Simulation summary

| formula | space group | system | method | remark | substitutional energy [eV] |
|---|---|---|---|---|---|
| SrGa6 | P4/mmm | Hg-on-Ga substitution (3-fold site), 1/24 substitution | r²SCAN+SOC | doubtful: it includes the strain energy of another functional's geometry | 0.10 |
| wolframite InTaO4 | P2/c | Zn substituting for In, 1 in 4 | r²SCAN+rVV10 | - | 3.12 |
| MnFePd3Ni3 | P4mm | Ag-on-Mn substitution, 1/4 substitution | PET-OMat-S (machine-learned potential) | - | 0.91 |
| Pb4SeTe3 | P-1 | Al substituting for Pb (next to 1 Se and 5 Te), 1 in 16 | HSE06 | doubtful: it includes the strain energy of another functional's geometry | 0.88 |
| Cu2Al3 | P-3m1 | Ag substituting for Al (11-fold site), 1 in 18 | r2SCAN | doubtful | -0.06 |
| hexagonal ZrO | P-62m | Re substituting for Zr (3-fold site), 1 in 18 | rMS-RPBEl | doubtful: it includes the strain energy of another functional's geometry | 6.03 |
| bowieite (Rh2S3) | - | O-on-S substitution (site 1 of 2), 1/24 substitution | PBEsol | - | 0.32 |
| Ta3NbCo8 | P-4m2 | Zr-on-Ta substitution (next to 12 Co and 4 Ta), 1/6 substitution | LDA | doubtful: it includes the strain energy of another functional's geometry | -0.16 |
| CaB12Sn | Fm-3m | C-on-B substitution, 1/48 substitution | r²SCAN+rVV10 | - | 0.77 |
| VRuCoSi3 | R3m | Cu-on-Ru substitution, 1/4 substitution | r2SCAN | - | 0.75 |
| Rb4CdCl6 | R-3c | K-on-Rb substitution (8-fold site), 1/16 substitution | HSE06 | - | 0.07 |
| Ba4ScBi3O12 | Im-3m | Fe-on-Bi substitution, 1/6 substitution | HSE06 | - | -2.50 |
| Bi5SbSe2Te7 | P1 | Br substituting for Se (next to 6 Bi), 1 in 4 | rVV10 | doubtful | -0.37 |
| Mo5Ge3C | P63/mcm | W-on-Mo substitution (8-fold site), 1/20 substitution | PBEsol | - | 0.59 |
| 4Hb-TaSe2 | P63/mmc | Ga substituting for Ta (site 2 of 2), 1 in 12 | rVV10 | - | 2.78 |
| W2Mo4C5Si | P3m1 | Sb-on-Si substitution, 1/4 substitution | PET-OMat-S (machine-learned potential) | - | 2.34 |
| stannite Cu2ZnSiTe4 | I-42m | Ru substituting for Zn, 1 in 5 | HSE06 | doubtful: it includes the strain energy of another functional's geometry | 2.12 |
| Ga3Al2B3P8 | P222 | Si substituting for Ga (site 2 of 2), 1 in 6 | r²SCAN+D3(BJ) | doubtful: it includes the strain energy of another functional's geometry | 1.22 |
| CuInTe2 | I-42d | Sb substituting for In, 1 in 8 | PBEsol | - | 1.46 |
| W3Si5C8 | Pm | N-on-C substitution (site 6 of 8), 1/16 substitution | PET-OMat-S (machine-learned potential) | - | -0.99 |
| HfZr3C2N2 | Pmm2 | Ti substituting for Zr (site 3 of 3), 1 in 12 | OFR2 | doubtful: it includes the strain energy of another functional's geometry | 0.35 |
| MgSnSb2 | I-42d | In-on-Mg substitution, 1/10 substitution | r2SCAN | doubtful | 0.77 |
| Mo2CrRuN4 | P-3m1 | O substituting for N (next to 3 Mo and 3 Ru), 1 in 16 | PBEsol | - | -1.09 |
| Mg6Rh2Pt | P-3m1 | Ni-on-Rh substitution, 1/8 substitution | r²SCAN+rVV10 | - | 1.20 |